Computed values

Crystal	Theory	Remark	DC dielectric constant
glassy Ga$_{20}$Ge$_{37}$S$_{30}$Te$_{13}$	DFT (r2SCAN)	a learned potential made the glass	18.1
amorphous Si50Mg45B5 oxynitride with 44% N	DFT (r2SCAN)	a learned potential made the glass	9.06
amorphous Ta78Ga13La9 oxide	DFT (r2SCAN)	a learned potential made the glass	18.8
glassy Hf$_{0.83}$Sc$_{0.17}$O$_{1.915}$	DFT (r2SCAN)	a learned potential made the glass	18.6
glassy Zr$_{0.62}$Nb$_{0.32}$Si$_{0.06}$O$_{2.16}$	DFT (r2SCAN)	a learned potential made the glass	21.7
glassy Ti$_{0.84}$Hf$_{0.16}$O$_{2}$	DFT (r2SCAN)	a learned potential made the glass	27.6
glassy In$_{0.42}$Zn$_{0.25}$Sn$_{0.2}$Zr$_{0.13}$O$_{1.54}$	DFT (r2SCAN)	a learned potential made the glass	16.3
amorphous As50Ge17Se33	DFT (r2SCAN)	a learned potential made the glass	14.2